## clean C54 TiSi2(001) surface, surface Ti atom (bonded to 6 Si, and to F and N of the adsorbate; 0.1 Å above the adsorbate-free surface's top heavy atom) beside reacted NF3 (split into N (on Si and Ti), F (on Si) and 2 × F (on Ti)), at a coverage of 0.64/nm²
RPBE ΔSCF on r2SCAN+rVV10 geometries results
remark: its lab check passed, but had no case like this; the thin slab distorts; the surface is metastable, as it has a lower form; its calibration, in a metal, may not carry over; other products may be lower
core-level Ti 2p3/2 binding energy (from the Fermi level, calibrated to one measured line): 454.61 eV

## pristine TiN(100), surface Ti atom (bonded to 5 N, and to O of the adsorbate; 0.1 Å below the adsorbate-free surface's top heavy atom; one of 2 alike) beside intact adsorbed MeSO3H, at a coverage of 0.86/nm²
r2SCAN ΔSCF on r2SCAN+rVV10 geometries results
remark: its lab check passed, but had no case like this; its calibration, in a metal, may not carry over; at best metastable, as a reacted form is lower
core-level Ti 2p3/2 binding energy (from the Fermi level, calibrated to one measured line): 454.79 eV